First-principles data

Within DFT-r2SCAN, NbV5Sn2 intermetallic (No. 115) is found to have an electrons per atom (filled shells, Nb 4d) of 4.5, a band centre from the Fermi level (filled shells, Nb 4d) of -1.99 eV, an electrons per atom (filled shells, V 3d) of 3.9, a band centre from the Fermi level (filled shells, V 3d) of -1.43 eV, an electrons per atom (filled shells, Sn 5s) of 1.3 and a band centre from the Fermi level (filled shells, Sn 5s) of -8.50 eV.